Computed values

[r²SCAN on HSE06 geometries] alpha-quartz silica, carbon–tin defect pair (CO–SnSi), charge +1, spin 1/2, about C1 symmetry, nucleus: O with 1 Si at 1.61 Å and 1 Sn at 1.97 Å, 2.83 Å from the atom with the most spin (remark: this charge is never the stable one): ¹⁷O C_Q = -3.42 MHz, integrated spin magnetization in the atom's Voronoi volume = 0.009 electrons
[PBEsol] 2H-tungsten diselenide (P6_3/mmc), substitutional oxygen impurity at the selenium site (OSe), 2H polytype, lattice parameters from experiment, C3v defect in the 0 charge state: average O–W bond length over 3 bonds to the defect O = 2.067 Å
[r²SCAN on r²SCAN+rVV10 geometries] methylated silica glass (SiCOH) with three Si atoms per methyl group (simulation cell Si30C10O55H30), reaction Si-O + NH3 → Si-NH2 + H-O of one molecule with one Si-O bond, for one 1.63 Å Si–O bond chosen for its low-energy transition state, attacked Si coordinated by 4 O, leaving O by 2 Si, Si–O–Si angle 126° (remark: the same calculation in r2SCAN+rVV10 missed its lab check on reaction energies; the glass is a bond-switching model): ΔE_r with respect to the isolated gas molecule and the empty glass host (exothermic if < 0) = 0.44 eV
[ωB97M-V//ωB97X-D3(BJ)] gas-phase abstraction Ir(EtCp)(chd) + OH → Ir(cyclo[CH2CHCHCHCHCH])(EtCp) + H2O, chd: 1,3-cyclohexadiene (remark: this method missed its lab check on transition metals' reaction enthalpies): enthalpy of reaction at 298 K = -112.6 kJ mol⁻¹, reaction free energy ΔG at 100 °C and 1 bar = -121.1 kJ mol⁻¹, reaction free energy ΔG at 200 °C and 1 bar = -123.6 kJ mol⁻¹, reaction free energy ΔG at 300 °C and 1 bar = -126.2 kJ mol⁻¹, reaction free energy ΔG at 400 °C and 1 bar = -128.8 kJ mol⁻¹
[ωB97M-V/C-PCM//B3LYP-D4] the aqueous oxidation of the Si-H bond of Si-H at a corner of a ten-atom cage cut from silicon and capped with H, as on a (111) face (a cluster model of silicon) by H2O2, 3 further explicit waters, etchant at 1 mol/L, multistep oxidation (remark: this method missed its lab check; in ωB97M-V/SMD it lies below a neighboring minimum, so is no barrier from that side): Gibbs activation energy ΔG‡ of TS1 measured from the separate reactants (2 H transfers with formation of the Si-O bond, 25 °C) = 116.1 kJ mol⁻¹
[PBEsol] lithium (Fm-3m), cell and coordinates from the r²SCAN meta-GGA: product of bulk resistivity and electron mean free path, ρ₀λ, for constant mean free path = 9.66 ×10⁻¹⁶ Ω m²
[r²SCAN] Pd (Fm-3m), C trapped at a vacancy, C next to 5 Pd, including the vacancy's formation, C taken from diamond (remark: not checked against measurements; run without spin, though r2SCAN would give the crystal moments; a site further from the vacancy may bind it more): E_sol (no ZPE) = 1.54 eV
[r²SCAN] interstitial H in amorphous In-Ga-Zn oxide (In:Ga:Zn = 1:3:2), charge -1, with H bonded to Zn at 1.60 Å, In at 1.90 Å, and 2.43 Å from the nearest O (remark: a learned potential made the glass; this method's wavenumbers just missed their lab check): highest harmonic vibrational frequency of H = 1768 cm-1, QTAIM charge of H = -0.43 e
[r²SCAN molecular dynamics] bare W(110) slab, one impact of a neutral 25 eV Cl atom, 0° off normal, aimed 0.1 Å from the uppermost W, initial line of flight 0.10 Å from top W and 1.48 Å from W at depth 2.1 Å, T_sub = 0 K, depth w.r.t. the uppermost host atom (+ below, − above) (remark: one trajectory, not a mean): projectile depth at 34.3 fs = -2.36 Å, projectile depth at 41.3 fs = -2.98 Å
[B2GP-PLYP-D3(BJ)//ωB97X-D3(BJ)] gas-phase dissociation WCp2H2 → WCpH2 + Cp (remark: not checked against measurements; a ground state's spin is unsure): BDE at 0 K = 5.92 eV
[a mean-field microkinetic model on optB88-vdW//rev-vdW-DF2 (worse than guessing on published processes)] three-step thermal ALD of MoSi2 with Mo(CO)6, SiHCl3 and H2 pulses, in that order, on Si-terminated tetragonal MoSi2(112), doses: 10 Pa for 2 s then 100 Pa for 10 s then 100 Pa for 10 s, with 5 s purges (remark: this model missed its lab check; the model has no sink for the precursor's carbon, so any that stays limits growth; no growth of MoSi2; that may be false, as this functional puts deposition too far uphill; not yet steady): net per-cycle Mo growth at 300 °C = 0.017 atoms/nm², net per-cycle Si growth at 300 °C = 0.0057 atoms/nm²
[LAK on r²SCAN geometries] In-Ga-O in the amorphous phase (In:Ga at. ratio 1:2), O atom (bonded to 2 In and 1 Ga; 2.96 Å from the defect) at an O vacancy holding one H (charge -1; as H on metal; the missing O was bonded to 4 In; nearest metals In at 2.0 Å, In at 2.1 Å, In at 2.2 Å, In at 2.8 Å and Ga at 3.3 Å) (remark: such values missed their lab check; a learned potential made the glass; metals trap two of the electrons, and in HSE06 such forms are almost never as stable as charge +1): nuclear quadrupole coupling constant C_Q of ¹⁷O = 3.80 MHz
[HSE06 on r²SCAN geometries] InGaZnO4 with an amorphous structure, H atom (of a hydroxyl; nearest O at 0.975 and 2.06 Å; its O has Ga at 1.92 Å (which has 4 O), In at 2.22 Å (6 O)) at interstitial H (charge -1; as a hydroxyl; nearest metals Ga at 2.4 Å, Zn at 2.7 Å, In at 2.7 Å, Ga at 2.9 Å and Ga at 3.0 Å) (remark: such values missed their lab check, which had only other elements; a learned potential made the glass; metals trap two of the electrons, and in HSE06 such forms are almost never as stable as charge +1; includes a lasting rearrangement of the glass): ²H C_Q = 0.269 MHz, asymmetry η_Q of the quadrupole coupling tensor = 0.08
[HSE06] c-silicon, interstitial rhenium atom (Re_i), defect charge 0, electron spin 1/2, roughly D2 local symmetry (remark: sensitive to the k-mesh): N↑ − N↓ summed over all Re atoms = 0.33 electrons, N↑ − N↓ summed over all Si atoms = 0.67 electrons
[r²SCAN-D4//ωB97X-D3(BJ)] gas-phase EI fragmentation pathway SiFBrI2 + e⁻ → SiFI2 + Br⁺ + 2e⁻ (remark: not checked against measurements): thermochemical threshold at 0 K = 15.52 eV
[HSE06] 2H-molybdenum disulfide, interstitial aluminum atom (Al_i) (remark: a charge may not be stable; a lower state may be missing; this method missed its lab check): (+3/+2) level relative to the valence band maximum = 0.14 eV, (+3/+2) level's depth below the conduction band minimum = 1.31 eV
[RPBE on r²SCAN geometries] Ir at an Ru site in a-Ru50Ti50, site-averaged (remark: not checked against measurements; a learned potential made the glass; sites were chosen for an easy hop of the host's atom): vacancy binding energy, E_b, with a neighbouring Ru vacancy (positive if attractive) = 0.14 eV, vacancy exchange barrier with a neighboring Ru vacancy = 0.66 eV
[rev-vdW-DF2] Ta(CH3C(CH2)CH3)Br4* → TaBr4* + CH3C(CH2)CH3* on the Al-terminated Al3Ta(110) surface (remark: this method missed its lab check): E_TS − E_IS, with the adsorbed reactant as initial state = 0.40 eV
[r²SCAN] titanium monosilicide (Pnma), free-standing (010) slab, 0.73 nm thick,, 4 monolayers, 300 K, transport along [100] (remark: not checked against measurements): width-normalised ballistic conductance for a chemical potential shift of -0.2 eV = 3.80 G₀/nm, width-normalised ballistic conductance for a chemical potential shift of -0.1 eV = 3.07 G₀/nm, width-normalised ballistic conductance for a chemical potential shift of +0.1 eV = 2.79 G₀/nm, width-normalised ballistic conductance for a chemical potential shift of +0.2 eV = 3.27 G₀/nm
[DD-PBE0 on HSE06 geometries] beta-Ga2O3 (C2/m), F on O's site next to N on O's site, charge +1, spin 1/2, on the O site with 3 Ga at a mean 1.91 Å and the O site with 3 Ga at a mean 1.87 Å, about C1 symmetry, nucleus: Ga with 3 O at 1.83 to 1.86 Å and 1 N at 1.90 Å, 1.9 Å from the atom with the most spin (remark: the isotropic part lacks core polarization): A_iso(⁶⁹Ga) = -119 MHz, dipolar hyperfine coupling T(⁶⁹Ga) (A∥ = A_iso + 2T) = 2.77 MHz
[r²SCAN+rVV10] Ge-doped monoclinic Hf0.5Zr0.5O2 (P21/c) with 3.12% of cation sites doped and uncompensated O vacancies on 1.56% of O sites, fully relaxed, single Zr16Hf15GeO63 SQS (remark: not checked against measurements): relative energy with respect to the ferroelectric Pca2_1 phase = -26.3 meV per formula unit
[ωB97M-V//ωB97X-D3(BJ)] production of NH2⁻ plus GeH2 by dissociative attachment of a free electron to vapor-phase GeH2(NH2) (remark: not checked against measurements): thermochemical threshold at 0 K = 1.81 eV
[PBEsol] TiO2 in the rutile structure with La on 4 of the Ti sites and vacancies on 2 of the O sites in 8 formula units, lowest arrangement found, stress-free, space group Cc, the ideal rutile cell's axes a ≤ b (remark: the same calculation in r2SCAN+rVV10 missed its lab check; the rutile cell is probably only metastable; the rutile cell is partly reconstructed; undoped rutile TiO2 comes out much too soft): a-axis soft-mode frequency = 122 cm-1, soft-mode frequency (E ∥ b) = 122 cm-1, polar soft-mode frequency ω_SM along c = 141 cm-1, proportion of the ionic dielectric response along a arising from the soft phonon = 0.16, fractional soft-mode contribution to ε_ion along b = 0.16, soft-mode dielectric strength normalised to the sum over all polar phonons (E ∥ c) = 0.19
[LDA on r²SCAN+rVV10 geometries] a free-standing (100) film of 6 cation layers cut from polar orthorhombic (Pca21) Hf0.5Zr0.5O2, polar axis c, Hf and Zr in alternate planes, 1×2 cell, bare, doped with 2 La for Hf and 1 O vacancy per 51 Å² cell, dopants in the middle layers (remark: not checked against measurements; the doped film is only metastable; its sign can depend on which middle layer the dopants took): change with doping in E_vac(high) − E_vac(low), with high and low denoting the faces as ranked before doping = -0.68 eV
[r²SCAN] amorphous In-Ga-Zn oxide (In:Ga:Zn = 10:1:1), In atom (bonded to 6 O; to 5 O without the defect; 3.45 Å from the defect) at an O vacancy (charge +2; the missing O was bonded to 3 In; nearest metals In at 2.1 Å, In at 2.3 Å, In at 2.5 Å, In at 2.9 Å and In at 3.4 Å) (remark: not checked against measurements; a learned potential made the glass; without the cell's charged background, about 0.2 eV higher per unit of positive charge; with the core hole its sign may differ): initial-state In 1s core-level shift (CLS) from the mean In binding energy in the defect-free film = -0.16 eV, defect-induced initial-state shift in the In 1s binding energy of the same atom = 0.40 eV
[r²SCAN on r²SCAN+rVV10 geometries] a free-standing (01-12) film of 14 cation layers cut from α (corundum, R-3c) Al2O3, indexed on a 4.8 × 4.8 × 13.0 Å cell, bare (remark: not checked against measurements): E_surf (mean of both faces) = 1.95 J/m2, energy relative to the bulk α (corundum, R-3c) phase = 211.5 meV per cation, size of the vacuum-level shift from one face to the other = 0.00 eV
[r²SCAN-D4/SMD//B3LYP-D4] the aqueous cleavage of the Si-O bond of Si(CH3)3-OSiH3 (a cluster model of a low-k organosilicate) by H2F3⁻, 3 further explicit waters, etchant at 1 mol/L, an alternative to the lowest path found, associative path (remark: this method missed its lab check): Gibbs free energy of activation ΔG‡ at 25 °C for the greatest climb from the reactants or any previously reached minimum = 81.1 kJ mol⁻¹
[scalar-relativistic MP2] an isolated pair of neutral As and Hg atoms, lowest electronic state found, relative to the separate atoms (remark: not checked against measurements): two-body interaction energy at 0.5 Å separation = 3158.3 eV, two-body interaction energy at 0.6 Å separation = 1665.8 eV, two-body interaction energy at 0.7 Å separation = 949.8 eV, two-body interaction energy at 0.8 Å separation = 574.4 eV, two-body interaction energy at 0.9 Å separation = 356.4 eV, two-body interaction energy at 1 Å separation = 223.2 eV
[HSE06 on r²SCAN geometries] In2O3 with an amorphous structure, In atom (neighbours O at 2.04, 2.14, 2.15 and 2.16 Å; nearest metal In at 3.21 Å; 2.18 Å from the defect) at an O vacancy (charge +1; the missing O was bonded to 4 In; nearest metals In at 2.0 Å, In at 2.2 Å, In at 2.3 Å, In at 2.7 Å and In at 3.4 Å) (remark: not checked against measurements; a learned potential made the glass; it may ionize in a larger cell; this method's Ga and In couplings were 30 to 70% too small in two measured radicals; the isotropic part lacks core polarization; this form is never the stable one in HSE06): ¹¹⁵In isotropic hyperfine coupling constant = 914 MHz, ¹¹⁵In A-tensor principal value (smallest by absolute value) = 878 MHz, ¹¹⁵In hyperfine interaction along the principal axis of second-strongest coupling = 882 MHz, strongest principal hyperfine coupling to the indium-115 nucleus = 983 MHz
[ωB97X-D3(BJ)] gaseous CF3CH=CHF⁻, doublet, anion of: (E)-1,3,3,3-tetrafluoropropene (remark: the ion is at best metastable): zero-point vibrational energy (ZPVE) = 1.233 eV
[rev-vdW-DF2//r²SCAN+rVV10] clean wurtzite ZnO(10-10) surface, reaction Zn* + NbF5(g) → [1 Nb in Zn's place, with 3 F adsorbed]* + ZnF2(g) at a top Zn atom (originally bonded to 3 O), 1.34 nm² surface cell (remark: not checked against measurements): ΔE_rxn of the conversion = -0.25 eV
[HSE06 on r²SCAN geometries] Ga-Zn-O in the amorphous phase (Ga:Zn at. ratio 1:2), O atom (bonded to 1 Ga and 3 Zn; 3.39 Å from the defect) at an O vacancy (charge +2; the missing O was bonded to 4 Zn; nearest metals Zn at 2.2 Å, Zn at 2.6 Å, Zn at 3.0 Å, Ga at 3.1 Å and Zn at 3.2 Å) (remark: such values missed their lab check; a learned potential made the glass): nuclear quadrupole coupling constant C_Q of ¹⁷O = -1.55 MHz